DFT results

At the r2SCAN-D4/SMD//B3LYP-D4 level, the aqueous cleavage of the Sc-N bond of Sc(OH)2(H2O)-NHSc(OH)2(H2O) (a cluster model of ScN) by HF (3 further explicit waters, etchant at 1 mol/L, a path on which the metal first binds the new group) (remark: this method missed its lab check; the metal has fewer neighbors than in many solids, so may react far more easily than its film; the metal may hold too few waters; ωB97M-V's barriers on metals are below measured ones; forms with a further bridge, which can be much lower, were left out) shows a Gibbs energy barrier at 25 °C (largest rise from the reactants or any minimum reached first) of 56.5 kJ/mol and a log10 of the Eyring rate per bond in s⁻¹ (25 °C, 1 mol/L of etchant) of 2.9.
According to PBE0-D3(BJ)/SMD//B3LYP-D4, the B(OH)F-OSi(OH)$_{3}$ + H$_{3}$O⁺ acid hydrolysis reaction in water (B-O cleavage, borosilicate glass cluster model) (associative attack at 1 molar etchant, with 3 more water molecules included explicitly) (remark: this method missed its lab check; probably too high, as the hydronium must stay beside the bond) has a Gibbs energy barrier at 25 °C (largest rise from the reactants or any minimum reached first) of 56.2 kJ/mol and a log10 of the Eyring rate per bond in s⁻¹ (25 °C, 1 mol/L of etchant) of 3.0.
According to ωB97M-V/SMD//B3LYP-D4, aq. HO$_{2}$⁻ oxidation of Ge(SiH$_{3}$)(OH)$_{2}$-SiH$_{3}$ (Ge-Si bond, cluster model for SiGe) (2 additional explicit water molecules, 1 M etchant, stepwise oxidation, alternative to the lowest pathway found) (remark: this method missed its lab check; rough, as a constrained structure stands in for a saddle; ωB97M-V's barriers for Ge and SiGe are far above those from measured etch rates) has a Gibbs energy barrier at 25 °C (largest rise from the reactants or any minimum reached first) of 59.6 kJ/mol.
According to ωB97M-V/C-PCM//B3LYP-D4, the aqueous cleavage of the Si-O bond of Si(OH)3-OSiH3 (a cluster model of SiO2) by water (helped by H2PO4⁻) (3 further explicit waters, etchant at 1 mol/L, associative path) (remark: this method missed its lab check) has a Gibbs energy barrier at 25 °C (largest rise from the reactants or any minimum reached first) of 52.7 kJ/mol and a log10 of the Eyring rate per bond in s⁻¹ (25 °C, 1 mol/L of etchant) of 3.6.
According to LC-ωPBE-D3(BJ)/SMD//B3LYP-D4, aqueous-phase rupture of the Mo–O linkage in MoO$_{2}$(OH)-OMoO$_{2}$OH, a cluster mimicking MoO$_{3}$, by a pair of HF molecules (etchant conc. 1 M, its parts pre-associated, 3 added explicit waters, alternate to the lowest path located, metal takes up the entering group first) (remark: this method missed its lab check; the metal has fewer neighbors than in many solids, so may react far more easily than its film; the metal may hold too few waters; ωB97M-V's barriers on metals are below measured ones; forms with a further bridge, which can be much lower, were left out) has a Gibbs energy barrier at 25 °C (largest rise from the reactants or any minimum reached first) of 36.9 kJ/mol.
According to ωB97M-V/SMD//B3LYP-D4, the aqueous cleavage of the Si-O bond of Si(OH)F2-OSiH3 (a cluster model of SiO2) by water (helped by NH3) (3 further explicit waters, etchant at 1 mol/L, an alternative to the lowest path found, associative path) (remark: this method missed its lab check) has a Gibbs energy barrier at 25 °C (largest rise from the reactants or any minimum reached first) of 66.4 kJ/mol.
According to ωB97M-V/SMD//B3LYP-D4, Si-O bond breaking by H$_{2}$F$_{3}$⁻(aq) in SiO$_{2}$ modeled as a Si(OH)$_{3}$-OSiH$_{3}$ cluster (associative attack at 1 molar etchant, with 3 more water molecules included explicitly) (remark: this method missed its lab check) has a Gibbs energy barrier at 25 °C (largest rise from the reactants or any minimum reached first) of 45.7 kJ/mol, a log10 of the Eyring rate per bond in s⁻¹ (25 °C, 1 mol/L of etchant) of 4.8 and a log10 of the second-order Eyring rate constant per bond in L mol⁻¹ s⁻¹ (25 °C, dilute limit) of 4.8.
At the PBE0-D3(BJ)/SMD//B3LYP-D4 level, the aqueous cleavage of the Si-Si bond of SiH2(OH)-SiH2SiH3 (a cluster model of silicon) by water (3 further explicit waters, in pure water, an alternative to the lowest path found, associative path) (remark: this method missed its lab check) shows a Gibbs energy barrier at 25 °C (largest rise from the reactants or any minimum reached first) of 92.7 kJ/mol.
At the LC-ωPBE-D3(BJ)/SMD//B3LYP-D4 level, the Si(NHSiH$_{3}$)$_{2}$(OH)-OSiH$_{3}$ + HF$_{2}$⁻ reaction in water (Si–O cleavage, silicon oxynitride cluster model) (associative attack at 1 molar etchant, with 3 more water molecules included explicitly) (remark: this method missed its lab check) shows a Gibbs energy barrier at 25 °C (largest rise from the reactants or any minimum reached first) of 56.5 kJ/mol and a log10 of the Eyring rate per bond in s⁻¹ (25 °C, 1 mol/L of etchant) of 2.9.
At the ωB97M-V/SMD//B3LYP-D4 level, the aqueous cleavage of the Si-O bond of SiF3-OSi(OSiH3)3 (a cluster model of SiO2) by OH⁻ (3 further explicit waters, etchant at 1 mol/L, an alternative to the lowest path found, associative path) (remark: this method missed its lab check; rough, as a constrained structure stands in for a saddle; the vibrations don't confirm a saddle) shows a Gibbs energy barrier at 25 °C (largest rise from the reactants or any minimum reached first) of 71.0 kJ/mol.
According to ωB97M-V/SMD//B3LYP-D4, the splitting of SiF$_{3}$-OSiH$_{3}$ (model cluster for SiO$_{2}$) at its Si–O bond by the OH⁻ anion together with the N(CH$_{3}$)$_{4}$⁺ cation in aqueous medium (1 M pre-complexed etchant, +3 explicit H2O, associative route) (remark: this method missed its lab check) has a Gibbs energy barrier at 25 °C (largest rise from the reactants or any minimum reached first) of 71.8 kJ/mol and a log10 of the Eyring rate per bond in s⁻¹ (25 °C, 1 mol/L of preassociated etchant) of 0.2.
According to ωB97M-V/C-PCM//B3LYP-D4, the aqueous cleavage of the Si-N bond of Si(NH2)3-N(CH3)SiH3 (a cluster model of SiCN) by water (3 further explicit waters, in pure water, associative path) (remark: this method missed its lab check; probably overstates the barrier, as another protonated group would leave first; ωB97M-V's Si-N barriers are far below those from measured etch rates) has a Gibbs energy barrier at 25 °C (largest rise from the reactants or any minimum reached first, even off the path) of 90.4 kJ/mol and a log10 of the Eyring rate per bond in s⁻¹ (25 °C, in pure water) of -3.0.
At the LC-ωPBE-D3(BJ)/SMD//B3LYP-D4 level, the Si-N cleavage reaction in the SiN_x wet etch by aqueous H$_{3}$PO$_{4}$ (model cluster Si(NH$_{2}$)$_{2}$F-NHSiH$_{3}$) (with 6 extra explicit water molecules and 1 M etchant, via an associative route other than the lowest route identified) (remark: this method missed its lab check; ωB97M-V's Si-N barriers are far below those from measured etch rates) shows a Gibbs energy barrier at 25 °C (largest rise from the reactants or any minimum reached first) of 39.4 kJ/mol.
At the LC-ωPBE-D3(BJ)/SMD//B3LYP-D4 level, aqueous Sc-O scission with the HF/H$_{3}$O⁺ pair as the etchant (ScF$_{2}$(H$_{2}$O)-OSc(OH)$_{2}$(H$_{2}$O) cluster for Sc$_{2}$O$_{3}$) (etchant conc. 1 M, its parts pre-associated, 3 added explicit waters, alternate to the lowest path located, metal takes up the entering group first) (remark: this method missed its lab check; the metal has fewer neighbors than in many solids, so may react far more easily than its film; the metal may hold too few waters; ωB97M-V's barriers on metals are below measured ones; forms with a further bridge, which can be much lower, were left out) shows a Gibbs energy barrier at 25 °C (largest rise from the reactants or any minimum reached first) of 42.2 kJ/mol.
According to r2SCAN-D4/SMD//B3LYP-D4, the aqueous cleavage of the Sb-O bond of Sb(OH)2-OSb(OH)2 (a cluster model of the native oxide of a III-V compound of Sb) by HF (3 further explicit waters, etchant at 1 mol/L, an alternative to the lowest path found, associative path) (remark: this method missed its lab check; rough, as a constrained structure stands in for a saddle) has a Gibbs energy barrier at 25 °C (largest rise from the reactants or any minimum reached first) of 36.1 kJ/mol.
At the r2SCAN-D4/SMD//B3LYP-D4 level, the aqueous cleavage of the V-O bond of VO(OH)2-OVO(OH)2 (a cluster model of V2O5) by OH⁻ (3 further explicit waters, etchant at 1 mol/L, hydrolysis) (remark: this method missed its lab check; the metal has fewer neighbors than in many solids, so may react far more easily than its film; the metal may hold too few waters; ωB97M-V's barriers on metals are below measured ones; forms with a further bridge, which can be much lower, were left out) shows a Gibbs energy barrier at 25 °C (largest rise from the reactants or any minimum reached first) of 45.2 kJ/mol and a log10 of the Eyring rate per bond in s⁻¹ (25 °C, 1 mol/L of etchant) of 4.9.